Calculated properties

Formula	Case	Method	Remark	Result
aqueous Si-Br bond hydrolysis in the halogen-etched Si model cluster Si(SiH3)3-Br	competing direct path, no adduct formed, not the lowest path found, 3 extra explicit waters, pure water	PBE0-D3(BJ)/SMD//B3LYP-D4	this method missed its lab check; rough, as a constrained structure stands in for a saddle	largest free energy barrier at 25 °C measured from the reactants or any preceding minimum 34.1 kJ mol⁻¹
clean m-HfO2(-111)	F atom (bonded to C, and to Hf of the surface) of intact adsorbed hexafluoroacetylacetone (enol), adsorbed at an areal density of 0.76/nm²	r2SCAN ΔSCF on r2SCAN+rVV10 geometries	not checked against measurements; at best metastable, as a reacted form is lower	F 1s binding energy shift relative to F bonded to C in gas-phase hexafluoroacetylacetone (1.32 Å from its heavy neighbor) -1.46 eV; initial-state part of the F 1s shift (relative to F bonded to C in gaseous Hhfac, 1.32 Å from its heavy neighbour) 0.05 eV; final-state (screening) part of the F 1s shift (relative to F bonded to C in gaseous Hhfac, 1.32 Å from its heavy neighbour) -1.51 eV
the gas-phase dissociative ionization e⁻ + SiCl(NH2) → SiCl⁺ + NH2 + 2 e⁻	-	r2SCAN-D4//ωB97X-D3(BJ)	not checked against measurements	0 K thermochemical limit for the reaction 11.80 eV
Si30B8O72 model of borosilicate glass with four B for every 15 Si	reaction B-O + HF → B-F + H-O of one molecule with one B-O bond, at one 1.36 Å bond picked as typical, with the attacked B bonded to 3 O, and the leaving O to 1 B and 1 Si at an angle of 143° to the bond, before the molecule comes	r2SCAN+rVV10	the glass is a bond-switching model	Bader effective charge of the B being attacked 2.43 e; QTAIM charge of the leaving O atom -1.63 e
w-GaN:B with B at 16.7% of cation sites	(0001) film, εxx = εyy = -2%, single SQS cell (Ga40B8N48)	DFT-PBEsol	not checked against measurements	√(C33^D/ρ) 8.29 km s⁻¹
gas-phase reaction SiF3(NHiPr) → SiHF3 + HN=CMe2	-	PBE0-D3(BJ)	-	modulus of the imaginary harmonic frequency of the transition structure 574 cm-1; breaking C-H bond length in the transition state 1.895 angstrom; breaking Si-N bond length in the transition state 1.836 angstrom; forming Si-H bond length in the transition state 1.609 angstrom
gas-phase reaction Co(SiH3)(CO)4 → Co(CO)4 + SiH3	-	r2SCAN-D4//PBE0-D3(BJ)	not checked against measurements	bond dissociation enthalpy (BDE) at 298 K 242.7 kJ mol⁻¹
indium zinc oxide (amorphous, 1 In per 2 Zn)	O atom (bonded to 2 In and 1 Zn; 3.52 Å from the defect) at an O vacancy holding two H (charge 0; as two H on metals; the missing O was bonded to 2 In and 2 Zn; nearest metals Zn at 1.9 Å, In at 2.1 Å, In at 2.2 Å, Zn at 3.0 Å and Zn at 3.3 Å)	DFT-r2SCAN	such values missed their lab check; a learned potential made the glass	nuclear quadrupole coupling constant C_Q of ¹⁷O 4.19 MHz; asymmetry parameter η of the electric field gradient tensor 0.18